| compound | symmetry | functional | bulk modulus [GPa] | measured |
|---|---|---|---|---|
| Hf4CO | P2_1/c | DFT-r2SCAN | 181 | - |
| Zn2Fe3 | P-1 | DFT-r2SCAN | 138 | - |
| TaGa2 | Cmcm | DFT-r2SCAN | 152 | - |
| Fe31Ge | Fm-3m | DFT-r2SCAN | 176 | - |
| Al3Ta | C2/m | DFT-r2SCAN | 116 | - |
| Ir3Lu2Si | R-3m | DFT-r2SCAN | 200 | - |
| tetragonal InAgS2 | - | r²SCAN+rVV10 | 62 | bulk modulus = 54.1 GPa (chalcopyrite) |
| La8Ge5S | I-4 | DFT-r2SCAN | 53 | - |
| MgLa2O2Se2 | P-4m2 | DFT-r2SCAN | 69 | - |
| Ru3TiO8 | Immm | DFT-r2SCAN | 255 | - |
| RhTaSi | Pnma | DFT-r2SCAN | 256 | - |
| Cu2Ca5N4 | P4/ncc | DFT-r2SCAN | 72 | - |